Within r2SCAN+U+rVV10 shifted to the HSE06 gap, trigonal sodium manganese chloride (Na6Mn3Cl14) (P3) is found to have a refractive index at 589 nm (across c) of 1.82 and a refractive index at 589 nm (along c) of 1.77.
Within r2SCAN+U shifted to the HSE06 gap, CuCoF4 (I4/mcm) is found to have a refractive index at 589 nm (across c) of 1.57 and a refractive index at 589 nm (along c) of 1.60.
Within r2SCAN shifted to the HSE06 gap, orthorhombic cesium copper beryllium sulfide (CsCuBeS2) (Cmme) is found to have a refractive index at 589 nm (along a) of 2.33, a refractive index at 589 nm (along b) of 2.10 and a refractive index at 589 nm (along c) of 2.26.
trigonal mercury rhenium oxide (HgRe2O8) (P-3) was studied in r2SCAN+rVV10 shifted to the HSE06 gap, where its refractive index at 589 nm (across c) equals 1.99 and its refractive index at 589 nm (along c) equals 2.02.
Within r2SCAN+rVV10 shifted to the HSE06 gap, C10H16N10OS2 (P-1) is found to have a refractive index at 589 nm (at 38° from b) of 1.83, a refractive index at 589 nm (at 9° from a) of 1.89 and a refractive index at 589 nm (perpendicular to the ab plane) of 2.34.
Within r2SCAN+rVV10 shifted to the HSE06 gap, monoclinic rubidium strontium bromide (RbSr3Br7) (C2/m) is found to have a refractive index at 589 nm (at 5° from c) of 1.77, a refractive index at 589 nm (nearly perpendicular to the bc plane) of 1.78 and a refractive index at 589 nm (along b) of 1.80.
Within r2SCAN+U shifted to the HSE06 gap, rhombohedral barium nickel oxide (BaNi4O8) (R-3m) is found to have a refractive index at 589 nm (across c) of 2.92 and a refractive index at 589 nm (along c) of 2.29.
triclinic C16H18N2O3S (P-1) was studied in r2SCAN+rVV10 shifted to the HSE06 gap, where its refractive index at 589 nm (at 11° from a) equals 1.59, its refractive index at 589 nm (at 14° from b) equals 1.90 and its refractive index at 589 nm (at 21° from c) equals 1.96.
Within r2SCAN+U shifted to the HSE06 gap, monoclinic Sr(VO)2(PO4)2·4H2O (Cc) is found to have a refractive index at 589 nm (at 3° from a) of 1.68, a refractive index at 589 nm (along b) of 1.68 and a refractive index at 589 nm (nearly perpendicular to the ab plane) of 1.82.
monoclinic silver titanium fluoride (Ag2TiF7) (C2/c) was studied in r2SCAN shifted to the HSE06 gap, where its refractive index at 589 nm (at 4° from a) equals 0.50, its refractive index at 589 nm (nearly perpendicular to the ab plane) equals 1.75 and its refractive index at 589 nm (along b) equals 1.76.
monoclinic yttrium indium telluride (YInTe2) (C2/m) was studied in r2SCAN+rVV10 shifted to the HSE06 gap, where its refractive index at 589 nm (along b) equals 3.56, its refractive index at 589 nm (perpendicular to the bc plane) equals 4.05 and its refractive index at 589 nm (along c) equals 4.49.
BiScCr2O6 (R3) was studied in r2SCAN+U shifted to the HSE06 gap, where its refractive index at 589 nm (across c) equals 2.43 and its refractive index at 589 nm (along c) equals 2.39.
monoclinic gallium ruthenium bromide (Ga2RuBr8) (C2/m) was studied in r2SCAN+rVV10 shifted to the HSE06 gap, where its refractive index at 589 nm (along b) equals 1.97, its refractive index at 589 nm (at 26° from a) equals 2.13 and its refractive index at 589 nm (at 22° from c) equals 2.22.
Pb2ZnF6 (P42/ncm) was studied in r2SCAN shifted to the HSE06 gap with spin–orbit coupling, where its refractive index at 589 nm (across c) equals 1.80 and its refractive index at 589 nm (along c) equals 1.78.
Na3HfV2Se6 (C2/m) was studied in r2SCAN shifted to the HSE06 gap, where its refractive index at 589 nm (at 29° from a) equals 2.42, its refractive index at 589 nm (nearly perpendicular to the ab plane) equals 2.52 and its refractive index at 589 nm (at 30° from b) equals 2.92.
C6H11ClNO2Rh (P-1) was studied in r2SCAN+rVV10 shifted to the HSE06 gap, where its refractive index at 589 nm (at 32° from a) equals 1.62, its refractive index at 589 nm (at 49° from c) equals 1.80 and its refractive index at 589 nm (at 46° from c) equals 1.87.
Within r2SCAN shifted to the HSE06 gap, tetragonal rubidium protactinium fluoride (Rb2PaF6) (P4_2/mnm) is found to have a refractive index at 589 nm (across c) of 1.40 and a refractive index at 589 nm (along c) of 1.42.
Within r2SCAN+U+rVV10 shifted to the HSE06 gap, monoclinic rubidium sodium vanadium iodide (Rb2NaVI6) (C2/m) is found to have a refractive index at 589 nm (at 50° from a) of 2.00, a refractive index at 589 nm (at 38° from c) of 2.34 and a refractive index at 589 nm (along b) of 2.76.
Within r2SCAN+U shifted to the HSE06 gap, tetragonal zinc vanadium oxide (Zn2VO4) (P4_122) is found to have a refractive index at 589 nm (across c) of 2.28 and a refractive index at 589 nm (along c) of 2.19.
(H3O)LiSO4 (Pna21) was studied in r2SCAN shifted to the HSE06 gap, where its refractive index at 589 nm (along a) equals 1.52, its refractive index at 589 nm (along b) equals 1.54 and its refractive index at 589 nm (along c) equals 1.50.
tetragonal Cs5AsP4S12 (P4_2/m) was studied in r2SCAN+rVV10 shifted to the HSE06 gap, where its refractive index at 589 nm (across c) equals 2.34 and its refractive index at 589 nm (along c) equals 2.24.
monoclinic potassium neodymium thulium sulfide (K2NdTmS4) (P2/m) was studied in r2SCAN+rVV10 shifted to the HSE06 gap, where its refractive index at 589 nm (perpendicular to the ab plane) equals 2.18, its refractive index at 589 nm (along b) equals 2.31 and its refractive index at 589 nm (along a) equals 2.32.
Within r2SCAN+rVV10 shifted to the HSE06 gap, orthorhombic BaCuScTe2Se (Cmcm) is found to have a refractive index at 589 nm (along a) of 3.38, a refractive index at 589 nm (along b) of 3.31 and a refractive index at 589 nm (along c) of 3.46.
CsRb(N3)2 (I422) was studied in r2SCAN shifted to the HSE06 gap, where its refractive index at 589 nm (across c) equals 1.87 and its refractive index at 589 nm (along c) equals 1.49.